Compound & Space group & Method & Result \\
\hline
monoclinic SnH₂F₄ & Cc & r2SCAN+rVV10 & Sn 5s orbital occupancy per atom 1.8; mean energy of the filled tin 5s states measured from the valence band edge -2.57 eV; Sn 5p orbital occupancy per atom 0.8; mean energy of the filled tin 5p states measured from the valence band edge -3.23 eV; H 1s orbital occupancy per atom 0.3; mean energy of the filled hydrogen 1s states measured from the valence band edge -7.62 eV \\
rhombohedral Zn₂CeCsBr₈ & R3̄ & r2SCAN+U & Ce local moment 1.01 μ_B \\
monoclinic VCdI₄ & C2/m & HSE06 hybrid DFT & calculated smallest valence-to-conduction band separation at the same k-point 3.01 eV; calculated band gap including spin-orbit coupling 2.68 eV \\
tetragonal In₂ScSr & P4/mmm & r2SCAN meta-GGA & width of the energy range where the principal components of Re ε differ in sign 0.00 eV; avg. Im ε_inter for λ from 800 to 2500 nm 26 \\
monoclinic Zn₂Cu₃Ca₂ & C2/m & r2SCAN meta-GGA & average volume per atom 18.7 A^3/atom \\
rhombohedral Mg₃SrCs₄F₁₂ & R3̄m & r2SCAN meta-GGA & me* (∥ ab) 0.48 m_e; effective mass of electrons along the crystallographic c axis 0.44 m_e \\
larnite (Ca₂SiO₄) & - & r2SCAN meta-GGA & density of states effective mass for electrons 0.52 m_e; electron effective density of states (Nc) at 300 K 9.5e+18 cm^-3; energy of the next conduction band above the lowest one 0.60 eV; mh* 11 m_e; valence-band density-of-states effective mass 11 m_e; valence-band effective DOS at 300 K 9.2e+20 cm^-3 \\
monoclinic TaRbOBr₂Cl₂ & C2 & HSE06 hybrid DFT & calculated smallest valence-to-conduction band separation at the same k-point 3.38 eV; calculated band gap including spin-orbit coupling 3.23 eV; calculated Eg^dir (with SOC) 3.23 eV \\